Crystal  Space group  Case  Theory  Remark  Result
CeNi4Ge  Cmmm  -  DFT-PBE  -  enthalpy of formation -0.49 eV per atom
MgSnO2  P4mm  at 4 gigapascals  PBE+D3(BJ)  -  average volume per atom 15.0 Å³ per atom
KLaTiO4  P4/nmm  at 2.5 GPa  DFT-PBEsol  -  lowest zone-center optical phonon frequency (negative if imaginary) 63.99 1/cm; ε_∞ (isotropic average) 4.590; direction-averaged n(0) 2.142; double refraction (n_e − n_o) -0.125
CsTlCl3  Fm-3m  +1% uniaxial strain along [110]  DFT-r2SCAN  -  average volume per atom 34.8 Å³ per atom
TiGeO4  Cmmm  -  DFT-PBE  -  G_H 114.5 GPa; Hill-averaged Young's modulus 288.6 GPa
WMoS2Se2  P-6m2  -  GFN1-xTB (tight binding)  without LO-TO splitting  top zone-centre optical mode 436 1/cm
ordered In0.5Al0.5Bi  Pmmm  applied [001]–[100] shear of +5.4%  PET-OMAD-S (machine-learned potential)  -  strain-induced change in total energy 4.349 meV atom⁻¹; shear stress τ 0.970 GPa
ordered Ga0.5Al0.5  R-3m  ε_biax = -3% in the (0001) plane  DFT-PBEsol  doubtful: the k-mesh, or the interpolation on it, may be too coarse; without LO-TO splitting  top zone-centre optical mode 235 1/cm